Simulation summary

formula, space group, system, theory, remark, result
LaTlI, "P-3m1, #164", -, rVV10, -, softest optical mode frequency at q = 0 (negative if unstable) 50.03 cm^-1
Pt5Au, "P4/mmm, #123", -, TM, doubtful: it includes the strain energy of another functional's geometry, enthalpy of formation 0.03 eV/atom
Cu7Zn2, -, "(10-10)-cut slab, ca. 12 Å thick, outermost copper exchanged for gold", HSE06, -, average DOS within approximately ±0.2 eV of the Fermi level 0.224 states/eV per atom
Sr2CdO3(10-10) slab, "P-3m1, #164", slab thickness = 6.1 Å, SCAN+rVV10, doubtful: it includes the strain energy of another functional's geometry, surface formation energy 1.41 J/m²
stannite-type copper cadmium tin sulphide, -, "Bi at the Cd position, 1-in-4 replacement", PBEsol, -, energy of substitution 1.94 eV
BaRhPt2Ga4, "R-3m, #166", "Cu at the Rh position, 1-in-4 replacement", r2SCAN+SOC, -, average DOS within approximately ±0.4 eV of the Fermi level 0.360 states/eV per atom
CrMn2Co, "Fm-3m, #225", -, r²SCAN, doubtful, lattice parameter a 5.880 Å
MnFe3Co2Ni4, "Pmm2, #25", -, MEAM (force field), -, highest zone-center phonon frequency of the computed cell 278.4 cm^-1; mixing enthalpy with respect to Pmmm MnFe5Ni4 and Pmmm MnCo5Ni4 -14.92 meV/atom